{"formula": "tetragonal ZrSiO4 (zirconium silicate)", "sg": "I41/amd", "case": "substitutional fluorine impurity at the oxygen site adjacent to a substitutional phosphorus impurity at the silicon site, spin-1/2 center with charge -1 and roughly C1 symmetry", "xc": "DD-PBE0 on HSE06 geometries", "remark": "this charge is never the stable one", "sum of F atomic spin populations [electrons]": 0.06, "sum of O atomic spin populations [electrons]": 0.21, "sum of P atomic spin populations [electrons]": 0.04, "sum of Si atomic spin populations [electrons]": 0.02, "sum of Zr atomic spin populations [electrons]": 0.67}